Simulation summary

Crystal	Case	Functional	Remark	Energy of molecular adsorption, with negative values meaning bound [eV]
amorphous SiO2 with 4.1 OH per nm²	MoO2Cl2 adsorbed on a full inhibitor layer of HCOOH (bound by HCOOH + OH* → CHO2* + H2O; 4.1 per nm²), less one molecule per cell,, 1.45 nm² cell	HSE06-D3(BJ)//r²SCAN+rVV10	not checked against measurements; one patch of a glass that a learned potential made; the slab has a lower form	-1.12